First-principles data

Task: estimate the PBEsol result for a cluster of 6 Rh atoms on α-cristobalite SiO2(101) with 4.9 surface F per nm² (putative global minimum, unreacted with the surface) (remark: the same calculation in r2SCAN+rVV10 missed its lab check; an atom lies within the surface; rests on an intact structure that is metastable against reacting with the surface).
Answer: E_(N−1) + E_1 − E_N (adsorbed clusters and isolated adatom) 3.03 eV

Task: estimate the PBEsol result for Rh cluster with 5 atoms on Cu(100) (putative global minimum, unreacted with the surface) (remark: the same calculation in r2SCAN+rVV10 missed its lab check; a larger cell may hold a lower, longer shape).
Answer: E_(N−1) + E_1 − E_N (adsorbed clusters and isolated adatom) 0.78 eV

Task: estimate the r2SCAN+rVV10 result for Ag cluster with 5 atoms on Ti(0001) (putative global minimum, unreacted with the surface) (remark: this method missed its lab check; a larger cell may hold a lower, longer shape; the slab's magnetism may be an artefact).
Answer: E_(N−1) + E_1 − E_N (adsorbed clusters and isolated adatom) 0.38 eV

Q: What does PBEsol give for a supported Ti_4 cluster on a single layer of WS2 (putative global minimum, unreacted with the surface) (remark: the same calculation in r2SCAN+rVV10 missed its lab check; rests on an intact structure that is metastable against reacting with the surface)?
A: The E_(N−1) + E_1 − E_N (adsorbed clusters and isolated adatom) is 1.15 eV and the E_frag (2 + 2 atoms, fragments adsorbed) is 2.99 eV.

Task: estimate the r2SCAN+rVV10 result for Cu_3 on hydroxylated α-Al2O3(0001) (15.3 bridging OH nm⁻²) (putative global minimum, unreacted with the surface) (remark: this method missed its lab check; may include a change of the surface itself).
Answer: E_(N−1) + E_1 − E_N (adsorbed clusters and isolated adatom) 1.01 eV

Task: estimate the RPBE result for a 5-atom titanium nucleus on the clean TiN(100) surface (putative global minimum, unreacted with the surface) (remark: the same calculation in r2SCAN+rVV10 missed its lab check; the program warned about an electronic state).
Answer: E_(N−1) + E_1 − E_N (adsorbed clusters and isolated adatom) 1.26 eV

Task: estimate the r2SCAN+rVV10 result for an adsorbed Co 3-mer on O-modified Ru(0001) (2×2 adlayer, θ = 1/4, hcp threefold sites) (putative global minimum, unreacted with the surface) (remark: this method missed its lab check; rests on an intact structure that is metastable against reacting with the surface; the program warned about an electronic state; the slab's magnetism may be an artefact).
Answer: E_(N−1) + E_1 − E_N (adsorbed clusters and isolated adatom) 1.13 eV

Q: What does r2SCAN+rVV10 give for a 6-atom Fe cluster on monolayer MoS2 (lowest form found, unreacted with the surface) (remark: this method missed its lab check; rests on an intact structure that is metastable against reacting with the surface)?
A: The E_(N−1) + E_1 − E_N (adsorbed clusters and isolated adatom) is 1.51 eV, the E_frag (4 + 2 atoms, fragments adsorbed) is 2.32 eV and the E_frag (3 + 3 atoms, fragments adsorbed) is 2.65 eV.